Compound; Symmetry; Case; Theory; Remark; Result
CdHgZn₂Te₄ (cadmium mercury zinc telluride); #8; (010) facet, t_film = 11.1 Å; r2SCAN+D3(BJ)-ATM; -; computed band gap 1.6 eV
ZrTi₃B₂ (zirconium titanium boride); #8; -; DFT-r2SCAN; -; formation energy -0.5 eV/atom
Ir3InAl2; P4/mmm; (110) surface, 8.4 Å film; DFT-HSE06; doubtful: it includes the strain energy of another functional's geometry; surface energy 2.1 J/m2
Ti₂TaSb (titanium tantalum antimonide); #131; neutral Ti-on-Sb antisite, 32-atom cell, μi = μi(pure element); DFT-r2SCAN; -; formation energy 1.0 eV
(10-10)-oriented AsS₂Y₃ surface; #164; t_film = 6.8 Å; DFT (LDA); -; work function 3.6 eV
Mo3VTe8; P-6m2; Se substituting for Te (site 3 of 4), 1 in 24; r2SCAN+rVV10; -; substitution energy -0.6 eV
Ti-Nb-Mo-Ru compound TiNbMo₄Ru₂; #166; (11-20) facet, t_film = 6.6 Å; DFT-r2SCAN; -; density of states within about 0.2 eV of the Fermi level 1.091 states/eV per atom
Sc₄Ga₃Ge (scandium gallium germanide); #25; -; DFT-r2SCAN; -; density of states within about 0.4 eV of the Fermi level 0.660 states/eV per atom